Calculated properties

When ordered MgGe0.5Si0.5N2 (space group P2_1, #4) is calculated with PBEsol, the lowest optical phonon at the zone centre (negative if imaginary) is 181.3 cm⁻¹. When BN (F-43m) is measured, the band gap is 6.4 eV (cubic). We ran GLLB-SC on c-BN and found that its calculated band gap is 6.6 eV. We ran PBEsol on Si2C3 (space group I-4m2, #119) (-2.4% uniaxial strain along [001]) and found that its energy relative to the unstrained cell is 7.166 meV/atom and its uniaxial stress, positive in tension is -9.807 GPa. When PtNi3Ge2Si2 (space group Pm, #6) is calculated with SevenNet-l3i5 (machine-learned potential), the volume is 14 Å³ per atom.